DFT results

* Ta<sub>2</sub>CoAs in Amm2: DFT (r2SCAN) average Bader volume per Ta atom 15.0 Å³, average Bader volume per Co atom 13.4 Å³, average Bader volume per As atom 17.5 Å³
* CsNaH2 in P4/nmm: DFT (r2SCAN) average Bader volume per Cs atom 41.3 Å³, average Bader volume per Na atom 10.2 Å³, average Bader volume per H atom 19.2 Å³
* Tl<sub>2</sub>GaF<sub>5</sub> in Cmcm: DFT (r2SCAN) average Bader volume per Tl atom 29.4 Å³, average Bader volume per Ga atom 6.4 Å³, average Bader volume per F atom 14.6 Å³
* Ac<sub>2</sub>AuO<sub>2</sub> in I4/mmm: DFT (r2SCAN) average Bader volume per Au atom 40.2 Å³, average Bader volume per Ac atom 24.1 Å³, average Bader volume per O atom 14.7 Å³
* TaRh3Ga2 in P4/mmm: DFT (r2SCAN) average Bader volume per Ta atom 13.9 Å³, average Bader volume per Rh atom 16.6 Å³, average Bader volume per Ga atom 10.7 Å³
* Ca<sub>2</sub>MgAsP in Cmc2<sub>1</sub>: DFT (r2SCAN) average Bader volume per Ca atom 14.8 Å³, average Bader volume per Mg atom 6.6 Å³, average Bader volume per As atom 46.0 Å³, average Bader volume per P atom 39.3 Å³
* Ba5Hg in C2/m: DFT (r2SCAN) average Bader volume per Ba atom 55.5 Å³, average Bader volume per Hg atom 56.7 Å³
* Ag3NbI2F6 in C2/m: DFT (r2SCAN) average Bader volume per Ag atom 23.5 Å³, average Bader volume per Nb atom 8.5 Å³, average Bader volume per I atom 39.8 Å³, average Bader volume per F atom 15.7 Å³
* Rb<sub>2</sub>AsF<sub>6</sub> in Fm-3m: DFT (r2SCAN) average Bader volume per Rb atom 25.5 Å³, average Bader volume per As atom 7.6 Å³, average Bader volume per F atom 16.3 Å³
* Cu2Cr3TaS8 in Pm: DFT (r2SCAN) average Bader volume per Cu atom 13.6 Å³, average Bader volume per Cr atom 9.4 Å³, average Bader volume per Ta atom 12.1 Å³, average Bader volume per S atom 22.9 Å³
* Nb<sub>5</sub>Si<sub>2</sub>As in I4/mcm: DFT (r2SCAN) average Bader volume per Nb atom 15.4 Å³, average Bader volume per Si atom 16.3 Å³, average Bader volume per As atom 20.1 Å³
* NiTiSnS<sub>3</sub> in P2<sub>1</sub>/m: DFT (r2SCAN) average Bader volume per Ni atom 11.1 Å³, average Bader volume per Ti atom 9.0 Å³, average Bader volume per Sn atom 23.6 Å³, average Bader volume per S atom 23.4 Å³
* BaSrNi in C2/m: r2SCAN+rVV10 average Bader volume per Ba atom 45.3 Å³, average Bader volume per Sr atom 42.0 Å³, average Bader volume per Ni atom 31.3 Å³
* La<sub>4</sub>GeBi<sub>2</sub> in I-42d: r2SCAN+rVV10 average Bader volume per La atom 26.1 Å³, average Bader volume per Ge atom 36.7 Å³, average Bader volume per Bi atom 43.3 Å³
* Na<sub>3</sub>ReO<sub>4</sub>(OH)<sub>2</sub> in P2<sub>1</sub>/m: DFT (r2SCAN) average Bader volume per Na atom 8.6 Å³, average Bader volume per Re atom 9.1 Å³, average Bader volume per O atom 16.4 Å³, average Bader volume per H atom 2.3 Å³
* C<sub>14</sub>H<sub>32</sub>Gd<sub>2</sub>O<sub>28</sub> in P-1: r2SCAN+rVV10 average Bader volume per Gd atom 13.6 Å³, average Bader volume per H atom 2.9 Å³, average Bader volume per C atom 5.5 Å³, average Bader volume per O atom 15.8 Å³